First-principles data

LDA gives antipolar orthorhombic (Pbca) HfO2 with Gd on 6.25% of the cation sites and compensating vacancies on 1.56% of the O sites (clamped to the polar phase's (111) plane at -1% biaxial strain, in its own lowest orientation, one quasi-random Hf30Gd2O63 cell) (remark: not checked against measurements) a total energy relative to the ferroelectric orthorhombic (Pca2_1) film of -11.3 meV per formula unit.

r2SCAN+rVV10 with HSE06 band edges gives Co on Bi's site in rhombohedral Bi2Te3 (space group R-3m) (remark: a charge may not be stable; a further charge may be stable; this method missed its lab check) a lowest stable charge state of -2 e.

ωB97M(2) with measured sublimation enthalpies and rev-vdW-DF2's formation energy of the solid gives the reaction 9 Cu(P(CH3)3)(acac)(g) + 9 [Al(CH3)2Cl]2(g) → Cu9Al4(s) + 9 Al(acac)Cl2(g) + 5 Al(CH3)3(g) + 9 P(CH3)3(g) + 21 CH3(g) (acac: acetylacetonate) (remark: the same calculation in ωB97M-V missed its lab check) a ΔrH(298 K) of 28.89 eV.

HSE06 on r2SCAN geometries predicts that an O atom (bonded to 2 In and 2 Zn at 2.02 to 2.16 Å) in amorphous ternary oxide containing indium and zinc in a mole ratio of 2 to 1 (defect-free, quenched sample 3) (remark: such values missed their lab check; a learned potential made the glass; the sign means little, as η is near 1) has a C_Q(¹⁷O) of -2.98 MHz.